[rev-vdW-DF2] rhombohedral BiGeSe₃ (R3̄, rhombohedral) (remark: without LO-TO splitting): highest optical phonon frequency at Γ = 299 cm^-1
[r²SCAN+D3(BJ)] trigonal In₂Mg₂S₂Se₃ (P3̄m1, trigonal) (remark: without LO-TO splitting): highest optical phonon frequency at Γ = 402 cm^-1
[HSE12] cubic magnesium scandium oxide MgSc₃O (Pm3̄m, cubic) (remark: without LO-TO splitting): highest optical phonon frequency at Γ = 412 cm^-1
[r²SCAN+D3(BJ)] VPO5 (P4/nmm) (remark: without LO-TO splitting): highest optical phonon frequency at Γ = 1138 cm^-1
[DFT (PBEsol)] tetragonal cobalt platinum palladium silicide Co₂PtPdSi₂ (P4mm, tetragonal) (remark: without LO-TO splitting): highest optical phonon frequency at Γ = 436 cm^-1
[DFT (PBEsol)] tetragonal lithium silver fluoride LiAg₄F₅ (I4/m, tetragonal) (remark: without LO-TO splitting): highest optical phonon frequency at Γ = 365 cm^-1
[DFT (PBEsol)] tetragonal intermetallic Ti₂Rh (I4/mmm, tetragonal), -1% uniaxial deformation along [001] (remark: without LO-TO splitting): highest optical phonon frequency at Γ = 348 cm^-1
[DFT (PBEsol)] rhombohedral CdCN₂ (cadmium cyanamide) (R3̄m, rhombohedral), +0.75% uniaxial deformation along [11̄00] (remark: without LO-TO splitting): highest optical phonon frequency at Γ = 2040 cm^-1
[DFT (PBEsol)] tetragonal nickel carbide Ni₂C (I4/mcm, tetragonal), under 8 GPa (remark: without LO-TO splitting): highest optical phonon frequency at Γ = 426 cm^-1
[MACE-MPA-0 (machine-learned potential)] cubic barium yttrium gold oxide Ba₂YAuO₆ (Fm3̄m, cubic) (remark: without LO-TO splitting): highest optical phonon frequency at Γ = 671 cm^-1
[r2SCAN meta-GGA] L12 Mg3In (Pm-3m) (remark: without LO-TO splitting): highest optical phonon frequency at Γ = 249 cm^-1
[r2SCAN meta-GGA] CdZn4S3Te2 (R3m), +1.5% biaxial strain in the (11-20) plane (remark: without LO-TO splitting): highest optical phonon frequency at Γ = 322 cm^-1